{"formula": "SrGa₂Te₄", "sg": "#66", "xc": "GGA-PBEsol", "remark": "doubtful: the gap is so narrow that the bands may be inverted", "conduction-band effective mass [mₑ]": 0.20}
{"formula": "CAsF₅N₂OSe₂", "sg": "#14", "case": "in the unit cell of CAsF₅N₂OS₂", "xc": "HISS", "conduction-band effective mass [mₑ]": 4.27}